titanium orthosilicate (I4̄) (-0.5% biaxial strain in the (110) plane) was studied in DFT-PBE, where its a-axis lattice constant equals 5.628 Å, its c equals 7.911 Å, its mass density equals 1.855 g cm⁻³, its ⟨dNN⟩ equals 1.661 Å, its shortest Ti–neighbor distance in the first coordination shell equals 1.808 Å and its distance from titanium to the furthest atom in its first coordination sphere equals 1.808 Å.